Computed values

HSE06 on r2SCAN geometries gives an O atom (bonded to 1 In and 2 Ga at 1.82 to 2.14 Å) in non-crystalline In–Ga–Zn oxide with [In]:[Ga]:[Zn] = 1:4:1 (quenched sample no. 3, free of defects) (remark: such values missed their lab check; a learned potential made the glass) a ¹⁷O C_Q of 5.69 MHz.
HSE06 on r2SCAN geometries predicts that an O atom (bonded to 1 In and 2 Ga; 3.50 Å from the defect) at an O vacancy with one H 2.9 Å away (charge -1; as H on metal; the missing O was bonded to 2 In and 2 Ga; the metals nearest to the vacant site are Zn at 0.9 Å, In at 2.2 Å, In at 2.4 Å, Ga at 2.6 Å and Zn at 3.4 Å) in non-crystalline In–Ga–Zn oxide with [In]:[Ga]:[Zn] = 2:3:1 (remark: such values missed their lab check; a learned potential made the glass; metals trap two of the electrons, and in HSE06 such forms are almost never as stable as charge +1) has a ¹⁷O C_Q of 6.14 MHz.
DFT-r2SCAN gives an O atom (bonded to 1 Ga and 2 Zn at 1.81 to 1.95 Å) in amorphous oxide of Ga and Zn in the atomic ratio 2:1 (quenched sample no. 7, free of defects) (remark: such values missed their lab check; a learned potential made the glass; the sign means little, as η is near 1) a ¹⁷O C_Q of -3.89 MHz and an EFG tensor asymmetry of 0.93.
DFT-r2SCAN gives an O atom (bonded to 3 In at 2.10 to 2.23 Å) in amorphous In-Zn oxide (In:Zn = 5:1) (defect-free, quenched sample 5) (remark: such values missed their lab check; a learned potential made the glass) a ¹⁷O C_Q of 5.10 MHz and an EFG tensor asymmetry of 0.64.